Computed values

half-Heusler TiCoSb [F-43m] by rev-vdW-DF2 => lowest optical phonon frequency at Γ (imaginary shown as negative) 229.9 cm-1
InBN2 [P3m1] by optB88-vdW => lowest optical phonon frequency at Γ (imaginary shown as negative) 119.9 cm-1
Zn3S2Te [I-4m2], biaxially strained by -4.5% in the (001) plane by GGA-PBE => lowest optical phonon frequency at Γ (imaginary shown as negative) 55.60 cm-1
Ag2CuSn [P3m1] by MACE-MPA-0 (machine-learned potential) => lowest optical phonon frequency at Γ (imaginary shown as negative) 49.98 cm-1
ordered Ta0.5Nb0.5P [P-6m2] by r²SCAN => lowest optical phonon frequency at Γ (imaginary shown as negative) 125.9 cm-1
Ba2TiMoO6 [P4/mmm] by PET-OMAD-S (machine-learned potential) => lowest optical phonon frequency at Γ (imaginary shown as negative) 103.2 cm-1
O3-NaRhO2 [R-3m], (0001) biaxial strain, ε_∥ = +1.5%, ε_⊥ = 0 by GGA-PBEsol => lowest optical phonon frequency at Γ (imaginary shown as negative) 161.1 cm-1, mean high-frequency relative permittivity 6.979, n_avg (long-wavelength limit, mean over directions) 2.642
trigonal Te [P3121], [1-100]–[11-20] shear strain: +0.75% by DFT-LDA => lowest optical phonon frequency at Γ (imaginary shown as negative) 79.15 cm-1
Ag2HgO2 [I4/mmm] by GGA-PBE => lowest optical phonon frequency at Γ (imaginary shown as negative) -26.59 cm-1
ordered Sn0.25Ge0.75Te [R3m] by optB88-vdW => lowest optical phonon frequency at Γ (imaginary shown as negative) 40.45 cm-1
ordered GeS0.5Se0.5, nanosheet, +1% in-plane biaxial strain by PET-MAD-S 1.6 (machine-learned potential) (remark: doubtful: it relaxed to a cell whose proportions differ from the given one's by over 8%) => lowest optical phonon frequency at Γ (imaginary shown as negative) 39.77 cm-1
tetradymite-type Sb2SeTe2 by PET-MAD-S 1.6+D3(BJ) (machine-learned potential) => lowest optical phonon frequency at Γ (imaginary shown as negative) 43.81 cm-1
RuPdZnPb [P4mm], biaxially strained by +0.8% in the (001) plane by PET-MAD-S 1.6 (machine-learned potential) => lowest optical phonon frequency at Γ (imaginary shown as negative) 77.28 cm-1
GaAl2PAs2 [I-4m2], +3% biaxial strain in the (001) plane, other dimensions held by PBE+D3(BJ) => lowest optical phonon frequency at Γ (imaginary shown as negative) 83.96 cm-1
Lu2Ga2AlN5 [I4mm] by MACE-MPA-0 (machine-learned potential) => lowest optical phonon frequency at Γ (imaginary shown as negative) -284.1 cm-1
TiCoAl [P3m1] by GGA-PBE => lowest optical phonon frequency at Γ (imaginary shown as negative) 89.80 cm-1
ZnIn6GeN8 [P3m1] by SevenNet-0 (machine-learned potential) => lowest optical phonon frequency at Γ (imaginary shown as negative) 69.35 cm-1
ScTiSO6 [P312] by MACE-MPA-0 (machine-learned potential) => lowest optical phonon frequency at Γ (imaginary shown as negative) 139.7 cm-1
In2BAlAs4 [P3m1] by GFN1-xTB (tight binding) => lowest optical phonon frequency at Γ (imaginary shown as negative) -36.23 cm-1
HfVN2 [P-3m1] by PET-OMat-S (machine-learned potential) => lowest optical phonon frequency at Γ (imaginary shown as negative) 148.5 cm-1
Sr3MgSi8 [R32] by SevenNet-0 (machine-learned potential) (remark: doubtful: it relaxed to a cell whose proportions differ from the given one's by over 8%) => lowest optical phonon frequency at Γ (imaginary shown as negative) -65.20 cm-1
rutile SnO2, +2% strain along [001], no Poisson relaxation by SevenNet-l3i5+D3(BJ) (machine-learned potential) => lowest optical phonon frequency at Γ (imaginary shown as negative) 113.5 cm-1
Pb5CdTe6 [C2/m] by GFN1-xTB (tight binding) => lowest optical phonon frequency at Γ (imaginary shown as negative) 45.16 cm-1
AgAlPCl [R3m] by vdW-DF-cx => lowest optical phonon frequency at Γ (imaginary shown as negative) -73.24 cm-1